Compound  Case  Theory  Remark  Result
complex of one oxygen vacancy and 2 hydrogen atoms near the a-SiO₂/a-InGaZnO₄ interface  in the amorphous SiO₂, 5.6 Å away from interface 1  HISS  one site in one model; the passivant doesn't stay bonded at the defect; includes a wider rearrangement of the stack; an unsure charge correction; the same calculation in HSE06 missed its lab check  transition level above valence band of amorphous InGaZnO4 (+4/+2) 3.29 eV
oxygen vacancy near the a-Al₂O₃/a-InGaZnO₄ interface  z = 2.5 Å into a-InGaZnO₄ (z = 0 at interface 2), bonding neighbors: 1 Ga, 2 In, 1 Zn  TASK  one site in one model; the glass itself may hold the carrier; a nearby site is lower; a lower state of another sort isn't counted; not converged with the cell's size; a lower structure may be missing; the same calculation in HSE06 missed its lab check  transition level above valence band of amorphous InGaZnO4 (+2/0) 1.61 eV